DFT results

Within r2SCAN on r2SCAN+rVV10 geometries, the reaction In-O + HBr → In-Br + H-O of one molecule with one In-O bond in non-crystalline InGaZnO4 (one representative bond of length 2.19 Å between the attacked In (bound to 6 O) and the departing O (bound to 4 In, at 108°, 112° and 139° to the bond)) (remark: the same calculation in r2SCAN+rVV10 missed its lab check on reaction energies; a learned potential made the glass; other bonds change too; the search is unsure in glasses with a metal; the molecule falls apart with no barrier; the attacked bond doesn't fully break) is found to have a reaction energy relative to the gas-phase molecule and the pristine glass (negative = exothermic) of 2.36 eV.

Within rev-vdW-DF2, the reaction Al(CH3CH(CH2)CH3)3I* + Cu* → Al(CH3CH(CH2)CH3)2I* + Cu(CH3CH(CH2)CH3)* on Al/Cu-terminated η2-CuAl(001) (axes b < c < a) (remark: this method puts whole depositions too far uphill) is found to have a ΔE of reaction with adsorbates at infinite separation of -0.89 eV.

Within HSE06-D3(BJ)//r2SCAN+rVV10, the ligand transfer F* + SiCl4 → Cl* + SiFCl3, which hands Cl to a top Mg atom (originally bonded to 5 F) on MgF2 (110) (surface unit cell of 1.58 nm²) (remark: not checked against measurements; the ligand ends on another atom) is found to have a ΔE_rxn from the most strongly bound state found to the separated products of 0.98 eV.

Within r2SCAN+rVV10//rev-vdW-DF2, SiClI3(ads) → SiClI2(ads) + I(ads) on Si-terminated Mo5Si3(110) (remark: not checked against measurements) is found to have a ΔE of reaction with adsorbates at infinite separation of -0.47 eV.

the splitting of surface-bound CH2CCHCCH2 into surface-bound CH2CCHCCH and one hydrogen adatom on the nickel/silicon-terminated (010) face of NiSi (b the shortest axis, c the longest) was studied in rev-vdW-DF2 (remark: not checked against measurements), where its ΔE of reaction with adsorbates at infinite separation equals 0.13 eV.

the reaction Ir(CH2CH)(acac)* → Ir(acac)* + CH2CH* on Ir(100) (acac: acetylacetonate) was studied in rev-vdW-DF2 (remark: this method puts whole depositions too far uphill), where its ΔE of reaction with adsorbates at infinite separation equals -0.27 eV.

the reaction Mo(C6H6)* → Mo(cyclo[CCHCHCHCHCH])* + H* on Mo/Si-terminated tetragonal MoSi2(110) was studied in r2SCAN+rVV10//rev-vdW-DF2 (remark: this method puts whole depositions too far uphill), where its ΔE of reaction with adsorbates at infinite separation equals 0.57 eV.

Within r2SCAN on r2SCAN+rVV10 geometries, the reaction Al-O + H2O → Al-OH + H-O of one molecule with one Al-O bond in non-crystalline LaAlO3 (at one 1.76 Å bond picked for a low transition state and for a low product, with the attacked Al bonded to 4 O, and the leaving O to 2 Al and 1 La at angles of 95° and 121° to the bond) (remark: the same calculation in r2SCAN+rVV10 missed its lab check on reaction energies; a learned potential made the glass; other bonds change too; the search is unsure in glasses with a metal; the attacked bond doesn't fully break; the energy may include a settling of the glass) is found to have a reaction energy relative to the gas-phase molecule and the pristine glass (negative = exothermic) of -1.41 eV.